First-principles data

hydroxylated monoclinic ZrO₂(001) surface bearing 7.5 bridging OH per nm², reaction O-H* + Ti(NMe2)4 → O-Ti(NMe2)3* + HNMe2 (first ligand exchange), in-plane supercell area of 1.07 nm² | r2SCAN+rVV10 | newly formed Ti–O bond distance in the final state: 1.80 Å
silicon oxycarbide (amorphous, 9 at% C, 0 at% H, model formula Si₄₂C₁₀O₆₄), reaction Si-O + H2S → Si-SH + H-O of one molecule with one Si-O bond, one bond chosen for a low TS, 1.68 Å long, coordination 3 O + 1 C at the attacked Si and 2 Si at the leaving O, angle at that O 125° | r2SCAN+rVV10 (remark: barely checked against measurements; the glass is a bond-switching model; probably about 0.2 eV too low, to judge by coupled cluster on molecules) | reaction barrier measured from the free molecule and the empty glass: 0.45 eV | activation energy relative to the molecule's lowest-energy state next to the bond: 0.94 eV
magnesium oxide, Os_Mg, charge -1, spin 1/2, about D4h symmetry, nucleus: Mg with 6 O at 1.90 to 2.13 Å, 4.33 Å from the atom with the most spin, mean of 2 alike | PBEsol on HSE06 geometries (remark: the isotropic part lacks core polarization) | ²⁵Mg isotropic hyperfine coupling constant: -14.5 MHz | ²⁵Mg axial hyperfine parameter b (A∥ = a + 2b): -0.48 MHz
amorphous-phase SrTiO₃, reaction Ti-O + NH3 → Ti-NH2 + H-O of one molecule with one Ti-O bond, at one 1.98 Å bond picked for a low transition state and for a low product, with the attacked Ti bonded to 5 O, and the leaving O to 3 Ti and 1 Sr at angles of 96°, 107° and 156° to the bond | rev-vdW-DF2 on r2SCAN+rVV10 geometries (remark: not checked against measurements; a learned potential made the glass; other bonds change too; the search is unsure in glasses with a metal) | energy of the molecular precursor state relative to the gas-phase molecule plus the empty glass: 0.12 eV
amorphous In-Ga-Zn-O (In:Ga:Zn = 1:4:1), O atom (bonded to 1 In, 1 Ga and 1 Zn; 3.39 Å from the defect) at an O vacancy holding one H (charge +1; as H on metal; the missing O was bonded to 3 Ga; nearest metals Ga at 1.8 Å, Ga at 2.0 Å, Ga at 2.5 Å, Ga at 3.4 Å and In at 3.6 Å) | r2SCAN (remark: not checked against measurements; a learned potential made the glass; without the cell's charged background, about 0.2 eV higher per unit of positive charge; with the core hole its sign may differ) | initial-state O 1s binding energy relative to the average for oxygen in the defect-free film: -0.21 eV | O 1s BE shift (initial state only, same atom, defective minus pristine): 0.06 eV
clean (10-10)-oriented GaN surface, C atom (bonded to H and 2 C, and to Ga of the surface) of intact adsorbed Pt(MeCp)Me3, surface coverage 1.01 nm⁻² | HSE06 ΔSCF on r2SCAN+rVV10 geometries (remark: not checked against measurements; partly dissociated, with a bond stretched by over 18%; at best metastable, as a reacted form is lower) | core-level C 1s binding-energy shift (relative to C bonded to H, 2 C and Pt in gaseous Pt(MeCp)Me3, 1.41, 1.43 and 2.33 Å from its heavy neighbours): -1.35 eV
amorphous In-Ga-Zn-O (In:Ga:Zn = 4:1:1), In atom (bonded to 6 O; 3.02 Å from the defect) at interstitial H (charge +1; as a hydroxyl; nearest metals Ga at 2.6 Å, In at 2.6 Å, In at 2.8 Å, In at 3.0 Å and In at 3.3 Å) | LAK on r2SCAN geometries (remark: such values missed their lab check, which had only other elements; a learned potential made the glass; the structure isn't a minimum in HSE06; includes a lasting rearrangement of the glass) | ¹¹⁵In quadrupole coupling C_Q (eQV_zz/h): 158 MHz
amorphous In-Ga-Zn-O (In:Ga:Zn = 1:3:6), O atom (of a hydroxyl; neighbours Ga at 1.93 Å (which has 4 O), Zn at 2.09 Å (4 O); H at 0.971 Å; 0.97 Å from the defect) at interstitial H (charge +1; as a hydroxyl; nearest metals Ga at 2.5 Å, Zn at 2.6 Å, In at 3.0 Å, Zn at 3.0 Å and Zn at 3.1 Å), broadening width 1 eV, energies corrected to reproduce the experimental peak in ZnO | r2SCAN with a full core hole (remark: such values missed their lab check; a learned potential made the glass) | photon energy at which the O K-edge absorption cross section first reaches 0.25 Mb: 533.72 eV | O K-edge XAS centroid (528–548 eV): 539.14 eV | energy of the absorption maximum in the single-peaked O K-edge spectrum: 536.0 eV
aluminum nitride, (Vac_N + Mg_Al) complex, charge +1, spin 1/2, about Cs symmetry, nucleus: N with 4 Al at 1.85 to 1.91 Å, 1.85 Å from the atom with the most spin, mean of 2 alike | HSE06 | Np↑ − Np↓ in the atom's PAW sphere: 0.021 electrons
O dangling bond singly backed by Si near the interface of SiO₂ on Si₀.₇₅Ge₀.₂₅(110) coherently strained to Si, 5.7 Å into the amorphous SiO2 from interface 1, total charge 0, reaction: O-H → bare O + H on a nearby anion | r2SCAN (remark: one path at one site in one model; only H's modes are counted; not checked against measurements) | ΔZPE of the forward barrier for H: -0.101 eV | ZPE(TS) − ZPE(initial state), D isotope: -0.071 eV | zero-point contribution to the barrier of the back reaction with hydrogen: -0.112 eV | ZPE correction to the reverse activation energy (D): -0.079 eV | ZPE correction to the reaction energy (H): 0.011 eV | zero-point energy correction to the reaction energy, with deuterium: 0.008 eV
CO on Al/Ni-terminated NiAl(110) with 12.8 preadsorbed Al atoms/nm², in-plane cell area 0.94 nm² | rev-vdW-DF2 (remark: the surface itself rearranges) | net Bader charge of the adsorbate: -2.90 e | work-function difference between the surface with and without the adsorbate: 0.39 eV | ω_max of the adsorbate (harmonic): 942 1/cm
pristine monoclinic HfO₂(-111), F atom (bonded to 2 Hf of the surface; F-surface Hf 2.04 to 2.53 Å) of the adsorbed product of the step WF5* → WF4* + F* (earlier: WF6 dissociates at its bond to F), surface coverage 0.76 nm⁻² | r2SCAN ΔSCF on r2SCAN+rVV10 geometries (remark: not checked against measurements; the product may have lower forms) | F 1s core-level shift (CLS) from the line of F bound to W in gas-phase WF₆: -4.11 eV | initial-state contribution to the fluorine 1s chemical shift from fluorine bonded to tungsten in WF₆ vapour: -2.78 eV | final-state effect on the F 1s core-electron binding energy shift from F bonded to W in gaseous WF₆: -1.33 eV